Calculated properties

| Crystal | Space group | Case | Method | Remark | Result |
|---|---|---|---|---|---|
| NH4LiBeF4 | Pna2_1, #33 | - | r²SCAN | signs depend on the cell's orientation | piezoelectric stress coefficient (e15) 0.08 C/m²; piezoelectric stress coefficient (e24) 0.26 C/m²; piezoelectric stress coefficient (e31) 0.16 C/m²; piezoelectric stress coefficient (e32) 0.38 C/m²; piezoelectric stress coefficient (e33) 0.03 C/m² |
| KSrBe2B2O6F | P6_3/m, #176 | evaluated at temperature T = 300 K | r²SCAN | - | median free path (heat carriers) 2.8 nm; median speed (heat carriers) 2.9 km/s; median lifetime (heat carriers) 1.1 ps |
| AgYSrSe2S | Cmcm, #63 | hole transport | HSE06 + SOC | - | highest power factor over relaxation time (300 K) 5.8 ×10¹⁰ W/(m K² s); highest power factor over relaxation time (600 K) 18 ×10¹⁰ W/(m K² s); highest power factor over relaxation time (900 K) 33 ×10¹⁰ W/(m K² s) |
| CsDyS2 | P63/mmc | electrons | r²SCAN + SOC | - | Seebeck coefficient at 600 K (doping 1e+18 per cm³) -606 μV/K; Seebeck coefficient at 600 K (doping 1e+19 per cm³) -408 μV/K; Seebeck coefficient at 600 K (doping 1e+20 per cm³) -217 μV/K; Seebeck coefficient at 600 K (doping 1e+21 per cm³) -66 μV/K |
| NiPr2BaO5 | Immm, #71 | - | r²SCAN+U and HSE06 | - | electronic permittivity 4.25; refractive index 2.06; birefringence 0.047; reflectance below the gap 0.120; electronic polarisability 16.9 Å³ per formula unit; highest polar longitudinal frequency 712 cm-1 |
| CdMgS2 | R-3m, #166 | - | r²SCAN | - | mean on site force constant (Mg) 67 N/m; mean on site force constant (Cd) 72 N/m; mean on site force constant (S) 91 N/m |
| Ca2MgBi2 | Cmc21 | holes | r²SCAN + SOC | The undoped crystal's own electrons and holes change the coefficient by 10 μV/K or more up to 10¹⁸ per cm³ at 300 K, up to 10¹⁹ at 600 K and up to 10¹⁹ at 900 K, and the second set's often at heavier doping and lower temperature too. Those values, of which some even have their sign reversed, hang on the gap, and on giving electrons and holes the same relaxation time. r2SCAN usually makes a gap too narrow. HSE06 gives these bands a gap of 0.20 eV | highest power factor over relaxation time (with a coefficient of at least 100 microvolt per K, 300 K) 1.8 ×10¹⁰ W/(m K² s); highest power factor over relaxation time (with a coefficient of at least 100 microvolt per K, 600 K) 6.0 ×10¹⁰ W/(m K² s); highest power factor over relaxation time (with a coefficient of at least 100 microvolt per K, 900 K) 14 ×10¹⁰ W/(m K² s) |
| Y7GdO12 | I2_12_12_1, #24 | - | r²SCAN | - | rms displacement at 298 K (O, a) 0.075 Å; rms displacement at 298 K (O, b) 0.075 Å; rms displacement at 298 K (O, c) 0.075 Å |